Calculated properties

We ran HSE06 on r2SCAN+rVV10 geometries on a free-standing (110) slab of tetragonal (P42/nmc) Hf0.5Zr0.5O2 with 2 cation layers (Miller indices referred to a 3.6 × 3.6 × 5.2 Å cell, alternating Hf and Zr planes, 2 H2O adsorbed per 26 Å² cell on each surface) (remark: not checked against measurements; sensitive to the arrangement of H) and found that its unsigned vacuum potential jump ΔV_vac between opposite faces is 0.02 eV.
We ran r2SCAN+rVV10 on a slab model of the monoclinic HfO2 (010) surface (P21/c, free-standing, 6 cation layers) (1 HF adsorbed on each surface per 26 Å² cell) (remark: not checked against measurements; sensitive to the arrangement of H) and found that its unsigned vacuum potential jump ΔV_vac between opposite faces is 0.00 eV and its shift in bulk-based ionization potential from the bare-slab value (averaged over both surfaces) is -0.40 eV.
We ran PBEsol on r2SCAN+rVV10 geometries on a free-standing (001) film of 6 cation layers cut from tetragonal (P42/nmc) ZrO2 (indexed on a 3.6 × 3.6 × 5.2 Å cell, with 1 H2O taken up on each face per 26 Å² cell) (remark: not checked against measurements; the film left that phase as it relaxed, and what it became depends on the search; sensitive to the arrangement of H) and found that its unsigned vacuum potential jump ΔV_vac between opposite faces is 0.00 eV.